## ordered Hf0.5Zr0.5Se2 (P-3m1, #164)
PET-OMat-S+D3(BJ) (machine-learned potential) results
cell volume per atom: 24.3 A^3/atom

## ruthenium(VIII) oxide (C2/c, #15), -1.6% axial strain in the [001] direction
rev-vdW-DF2 results
cell volume per atom: 15.2 A^3/atom

## MAX-phase Nb2CGe
r²SCAN results
cell volume per atom: 14.3 A^3/atom

## ordered PtGe0.5Si0.5 (P2_1/m, #11)
GGA-PBEsol results
cell volume per atom: 15.6 A^3/atom